Simulation summary

[optB88-vdW] Mg2IrInO6 in R3, Ru substituting for Ir, 1 in 4 (remark: not the ground state): net spin moment of the cell = 8.999 μB, largest spin moment on one atom = 1.841 μB
[OFR2] CrPd14Te in P4/mmm, neutral Pd vacancy (site 4 of 5), 32-atom cell (remark: doubtful): net spin moment of the cell = 5.516 μB
[GGA-PBEsol] cesium potassium iridium hydride Cs2KIrH6 in Fm-3m, V_Cs× defect, cell size N_atoms = 40: net spin moment of the cell = 0.998 μB, largest spin moment on one atom = 0.222 μB
[r2SCAN+D3(BJ)] LiYB4H16 in P-42m, V_H× defect (site 2 of 3), cell size N_atoms = 44: net spin moment of the cell = 1 μB, largest spin moment on one atom = 0.311 μB
[GGA-PBEsol] M-YTaO4 in C2/c, Ca_Ta defect, site fraction 1/4: net spin moment of the cell = 3 μB, largest spin moment on one atom = 0.529 μB
[GGA-PBEsol] strontium lutetium oxide SrLu2O4 in I41/amd, N_O defect, site fraction 1/16: net spin moment of the cell = 0.999 μB, largest spin moment on one atom = 0.479 μB
[AK13] yttrium scandium indium nitride Y3Sc2In3N8 in C2/m, V_In× defect (site 1 of 2), cell size N_atoms = 32: net spin moment of the cell = 2.994 μB, largest spin moment on one atom = 0.382 μB
[HSE] vanadium titanium tantalum oxide VTiTaO6 in P42nm, O_i× defect, cell size N_atoms = 36: net spin moment of the cell = 6 μB, largest spin moment on one atom = 1.492 μB
[r²SCAN] Sr4Te3 in R-3m, neutral Sr vacancy (6-fold site), 28-atom cell (remark: doubtful: the moment doesn't fit the electron count, so bands are partly filled on this k-mesh): net spin moment of the cell = 1.778 μB, largest spin moment on one atom = 0.070 μB
[GGA-PBEsol] YSc4InN6 in P-3m1, neutral Sc vacancy (site 2 of 2), 36-atom cell (remark: doubtful: the moment doesn't fit the electron count, so bands are partly filled on this k-mesh): net spin moment of the cell = 1.719 μB, largest spin moment on one atom = 0.234 μB
[HSE] intermetallic RuSn in Pm-3m, V_Sn× defect, cell size N_atoms = 32 (remark: doubtful): net spin moment of the cell = 0.500 μB, largest spin moment on one atom = 0.040 μB
[GGA-PBEsol] Na2TiF6 in P-31m, neutral Na vacancy, 27-atom cell: net spin moment of the cell = 1 μB, largest spin moment on one atom = 0.160 μB